Simulation summary

| Compound | Symmetry | Functional | Result |
|---|---|---|---|
| As₂LiSn₂ | R-3m, no. 166 | r2SCAN+rVV10 | bulk modulus 42 GPa |
| As₃Pt₁₀Te₁₇ | P-1, no. 2 | DFT-r2SCAN | density 9.68 g cm⁻³; E_compound − E_competing phases 51 meV atom⁻¹; cohesive energy (E_coh) 3.87 eV atom⁻¹; Fermi-level density of states 0.22 per eV per atom |
| CuS | R-3m, no. 166 | DFT-r2SCAN | net magnetic moment μ 0.0 μB per atom |
| O₆Rh₂W | I4/m, no. 87 | DFT-r2SCAN | shear elastic modulus 35 GPa; Young's modulus 96 GPa |